Computed values

C dangling bond (backed by three C, a C on a Si site of the top layer) with added NH2 near the interface of SiO2 on the polar faces of 4H-SiC (model 4), d = 1.1 Å into 4H-SiC, interface 1: SiO2/Si-face 4H-SiC(0001) by r2SCAN (remark: one site in one model; the site was built around H, so may be tight; a lower structure may be missing; its depth differs with its charge; not checked against measurements) -> binding energy (positive if bound) relative to a free NH2 radical, charge 0 before and after 3.22 eV, binding energy (positive if bound) relative to a free NH2 radical (Fermi level at mid-gap of 4H-SiC) 3.22 eV, binding energy (positive if bound) relative to a free NH2 radical (Fermi level at the CBM of 4H-SiC) 3.22 eV